DFT results

r²SCAN+rVV10 run on amorphous Si2N2O with 1.7 NH2, 3.4 OH and 3.4 NH per nm², reaction NH2* + MeOH → OMe* + NH3 (surface group's replacement), 1.18 nm² cell (remark: not checked against measurements; one patch of a glass that a learned potential made) finished: reaction energy from separated reactants to separated products at the most favorable site found = -0.62 eV
r²SCAN+rVV10//rev-vdW-DF2 run on reaction Ta(HN(CH3)2)(N(CH3)2)3N* → Ta(N(CH3)2)3N* + HN(CH3)2* on N-terminated ε-TaN(10-11) (remark: this method puts whole depositions too far uphill) finished: reaction energy for separately adsorbed reactants and products = -1.60 eV
rev-vdW-DF2 run on reaction SiH3CH3* → CH3* + SiH3* on Si-terminated PtSi(011) (axes b < a < c) precovered with 3.8 CH3 per nm², cell cross-section 1.58 nm^2 (remark: not checked against measurements) finished: reaction energy for separately adsorbed reactants and products = -1.25 eV
rev-vdW-DF2//r²SCAN+rVV10 run on H-terminated Si(110) except at the reaction site, reaction Br* + H* → HBr(g) (recombinative desorption) at two top atoms that face each other across a trough (Ge-Br and Ge-H), periodic surface cell, 1.25 nm² (remark: not checked against measurements) finished: net reaction energy to the desorbed, separated products = 2.45 eV
RPBE//rev-vdW-DF2 run on CH3OH* dissociation to CH2OH* + H* on CO/Ir(211) with 9.1 CO species/nm², cell cross-section 1.09 nm^2 (remark: not checked against measurements; the layer rearranges into a higher form than its reference, and a lower one may exist) finished: reaction energy for separately adsorbed reactants and products = 0.62 eV
RPBE//rev-vdW-DF2 run on the reaction Hf(N(CH3)2)4* + H* → Hf(N(CH3)2)3* + HN(CH3)2* on Si-terminated HfSi(210) (axes b < c < a) (remark: this method puts whole depositions too far uphill) finished: reaction energy for separately adsorbed reactants and products = -1.49 eV
rev-vdW-DF2//r²SCAN+rVV10 run on amorphous Si3N4 slab bearing 4.3 NH2 and 4.3 NH per square nanometer of surface, etch step (*N)2Si(OH)2 + H2O(g) → (*N)Si(OH)3 + *NH (H2O breaking the Si-N back bond, with a neighbouring group of the surface as the proton's relay; once the site has reacted with 1 H2O), reacting Si: initial d(Si-O) = 1.65, 1.66 Å, d(Si-N) = 1.74, 1.74 Å, 1.74 Å bond broken, 1.16 nm² supercell (remark: not checked against measurements; its edge-sharing tetrahedra may be unusually reactive; one patch of a glass that a learned potential made; one site of one small amorphous model; the surface is metastable, as it has a lower form) finished: E_rxn (product minus isolated reactants) = -0.86 eV
RPBE//rev-vdW-DF2 run on reaction SiCl2N(C(CH3)(NCH3))(CH3)* ⟶ SiClN(C(CH3)(NCH3))(CH3)* + Cl* on a NiSi(010) slab terminated by Ni and Si (cell axes ordered b < a < c) (remark: not checked against measurements) finished: reaction energy for separately adsorbed reactants and products = -0.45 eV